Computed values

Q: What does r2SCAN+rVV10 give for CaBi2O4 (space group R-3m)?
A: The me* is 1.30 m_e.

Task: estimate the r²SCAN result for Na3LiBi2O6 (space group C2/m).
Answer: me* 3.10 m_e

Task: estimate the r2SCAN+rVV10 result for PaHfSe4 (space group C2/m).
Answer: me* 0.99 m_e

Task: estimate the r2SCAN+U result for Li3Co3(PO4)4 (space group P1).
Answer: me* 19.00 m_e

Q: What does r2SCAN+rVV10 give for C30H48O2 (space group P-1)?
A: The me* is 13.00 m_e.

Q: What does r2SCAN+rVV10 give for K2SrI2Cl2 (space group I4/mmm)?
A: The me* is 0.39 m_e.

Task: estimate the r2SCAN+rVV10 result for CdGa2Cl4 (space group Pbam).
Answer: me* 0.67 m_e

Task: estimate the r2SCAN+rVV10 result for AlSe (space group P63mc).
Answer: me* 0.53 m_e

Task: estimate the r²SCAN result for BaSi6ON8 (space group Imm2).
Answer: me* 1.00 m_e

Q: What does r2SCAN+rVV10 give for C7H10FN3O3S (space group P-1)?
A: The me* is 16.00 m_e.

Task: estimate the r2SCAN+rVV10 result for Ca4SiBr4 (space group C2/m).
Answer: me* 0.51 m_e

Q: What does r²SCAN give for K4P4O12·2H2O (space group P-1)?
A: The me* is 0.55 m_e.

Q: What does r2SCAN+rVV10 give for CsPuBr6 (space group R-3m)?
A: The me* is 7.70 m_e.

Q: What does r2SCAN+rVV10 give for C5H5Cl2N3 (space group Iba2)?
A: The me* is 3.60 m_e.

Q: What does r2SCAN+U give for InMoO4 (space group P-3m1)?
A: The me* is 4.00 m_e.

Task: estimate the r²SCAN result for LaMoN3 (space group Pm).
Answer: me* 0.46 m_e